formula; space group; case; method; remark; conduction-band effective mass [m0]; measured
InGa2AlO6; Cm; -; PBE; -; 0.25; -
Rb3Cl2Br; P-3m1; -; PBEsol; -; 0.36; -
ScAlBN3; P3m1; -; PBE; doubtful; 3.16; -
MgZn2S2Se; Imm2; -; GLLB-SC; -; 0.21; -
cadmium diarsenide; Pna2_1; -; PBE; -; 0.17; CdAs2 (I4122): electron mass 0.2 m_e
LuTeF; R-3m; -; PBEsol; doubtful: the gap is so narrow that the bands may be inverted; 0.34; -
Tl2Al2SSe3; P3m1; -; PBE+D3(BJ); -; 0.10; -
ordered Mg2Ge0.5Si0.5O4; F-43m; -; PBEsol; -; 0.36; -
ordered AlP0.25As0.75; Amm2; in the Ga4PAs3 lattice; LDA; -; 0.35; -
strontium zirconium oxide; Pm-3m; in the SrTiO3 lattice; AM05; -; 0.42; -
ordered Ga1.5Al0.5O3; Cm; -; PBE+D3; -; 0.27; -
ordered Sn0.5Ge0.25Si0.25O2; Cmmm; -; PBEsol; -; 0.23; -